Simulation summary

Formula & Symmetry & System & Method & Remark & Result \\
\hline
(100)-oriented tetragonal Sc$_4$SiPS$_2$ surface & I$\bar{4}$m2, #119 & 10.5 Å thick layer & DFT (r2SCAN) & doubtful & near-Fermi-level density of states (DOS, window half-width ≈ 0.2 eV) 0.261 states/eV per atom \\
trigonal Ba$_2$SrSb$_2$ & P$\bar{3}$m1, #164 & - & DFT (PBEsol) & - & lowest ω$_{opt}$(Γ) (< 0 if imaginary) 58.94 1/cm \\
rhombohedral Hf$_6$TiN$_7$ & R$\bar{3}$, #148 & neutral nitrogen vacancy ($\mathrm{V_{N}}$) (next to 6 Hf), calculated in a cell of 28 atoms & DFT (PBEsol) & - & near-Fermi-level density of states (DOS, window half-width ≈ 0.4 eV) 0.347 states/eV per atom \\
D019 MoIr$_3$ & - & - & SOGGA11 & - & near-Fermi-level density of states (DOS, window half-width ≈ 0.4 eV) 0.663 states/eV per atom \\